Simulation summary

Formula; Theory; Distance to the closest Ru atom at the foot of the step [Å]; Bader charge at the step's foot [e]; Absolute Hirshfeld spin magnetic moment at the base of the step [μ_B]
adsorbed Ta monomer at a type-B step (triangular microfacet) on Ru(0001); DFT (PBEsol); 2.43; 0.90; 0.00